Benchmark for SrBi2O6 (P-31m)

Band gap: calculated: evGW0@PBEsol 2.87 eV; rVV10 0.88 eV; GW (G₀W₀@r2SCAN) 3.10 eV; B3LYP, on the r2SCAN structure 3.02 eV; DFT-PBEsol 1.26 eV; QSGW with the vertex 3.72 eV; DFT-HSE06 2.77 eV; mBJ 2.55 eV; mTASK, on the r2SCAN structure 2.64 eV; GW (G₀W₀@PBEsol) 2.54 eV; evGW0 3.32 eV; DFT (LDA) 1.22 eV; PBE0 3.48 eV; GLLB-SC 3.52 eV | measured: 2.0 eV (optical gap, diffuse reflectance); 1.93 eV (PbSb2O6 type)